DFT results

Calculations on a substitutional Au impurity at the Ag site (Au_Ag) in orthorhombic Al3Cu4Ag (Pmma) (1 in 4) with PET-OMat-S (machine-learned potential) yield a substitution energy E_sub of -0.52 eV.
With LDA, we obtain for Y3NpH8 (Pm-3m) (remark: not the ground state) a net spin moment of 0.32 μ_B/atom.
With mBEEF, we obtain for cubic Pt3NiTa4Si4 (P-43m) a D(E) averaged from about 0.4 eV below to about 0.4 eV above EF of 0.789 states/eV per atom.
With HSE06, we obtain for monoclinic Hg3Zn5Mg2S6Se4 (C2) a mean Zn–neighbor distance (4 nearest neighbors) of 2.390 Å and a mean Hg–neighbor distance (4 nearest neighbors) of 2.594 Å.
With LDA, we obtain for triclinic HgZn3Cd2S5Te (P1) (remark: doubtful: it includes the strain energy of another functional's geometry) a heat of formation of -0.58 eV atom⁻¹.
With HSE06+D3, we obtain for InSiS3 (P-31m) a calculated electronic band gap of 2.35 eV.
Calculations on orthorhombic VCaO3(100) (Pnma) (8.0 Å film) with HSE06 yield a highest spin magnetic moment among all atomic sites of 0.972 Bohr magnetons.
Calculations on a substitutional Cu impurity at the Pd site (Cu_Pd) in tetragonal InPd2Zr2Sb (I-42d) (1 in 8) with HSE06 yield a calculated energy gap between occupied and unoccupied states of 0.000 eV.
Calculations on a substitutional vanadium impurity at the Nb site in hexagonal MoNbTa2Se8 (P-6m2) (1 in 4) with r2SCAN+D3(BJ) yield a highest spin magnetic moment among all atomic sites of 1.541 Bohr magnetons.
With PBEsol, we obtain for tetragonal Ir2Y3Mg(101) (P4/mmm) (9.9 Å film) a work function of 3.57 eV.
With r²SCAN, we obtain for a neutral B interstitial in Sc2AlSi2 (P4/mbm) (30-atom cell) a maximum host-atom displacement Δr_max of 0.079 Å.
Calculations on tetragonal Ru2MgGe2(100) (I4/mmm) (6.3 Å film) with PBEsol yield a work function of 4.51 eV.
Calculations on Re substituting for Ge in Zr3GeO8 (I-42m) (1 in 4) with LDA (remark: doubtful: differences from other cells or methods may come from unequal k-meshes, smearings or other settings) yield a highest spin magnetic moment among all atomic sites of 0.688 Bohr magnetons.
With HSE06, we obtain for tetragonal AlIr2W(110) (P4/mmm) (6.0 Å film) a calculated electronic band gap of 0.00 eV.
Calculations on a slab model of the (101) surface of RhNb (about 11 Å thick, with Ta for the outermost Nb) with HSEsol yield a work function of 4.63 eV.
With HSE06, we obtain for tetragonal SnLaMg(100) (P4/nmm) (13.8 Å film) a D(E) averaged from about 0.2 eV below to about 0.2 eV above EF of 0.601 states/eV per atom.